First-principles data

## polar Pca2₁ phase of HfO2 with 12.5 cat.% Ti, (001)-oriented film at -2% biaxial strain, single Hf28Ti4O64 special quasirandom structure
LDA results
remark: not checked against measurements
direction-averaged clamped-strain static permittivity: 22.4
ε⊥ (static, normal to the film plane, fixed strain): 22.4
one third of the trace of the optical dielectric tensor: 5.50
static dielectric constant along the long a axis at fixed strain: 20.3
static relative permittivity εr along the b axis at constant strain: 24.4
clamped static relative permittivity along the polar axis c: 22.4

## monoclinic (P21/c) Hf0.5Zr0.5O2 where La and Al occupy 3.12% and 3.12% of the cation sites and compensating vacancies occupy 1.56% of the O sites, zero pressure, one Hf15Zr15LaAlO63 SQS
r2SCAN results
direction-averaged clamped-strain static permittivity: 19.6
lowest principal clamped static permittivity ε^S: 16.6
intermediate principal static dielectric constant at constant strain: 20.6
largest principal static εr at constant strain: 21.5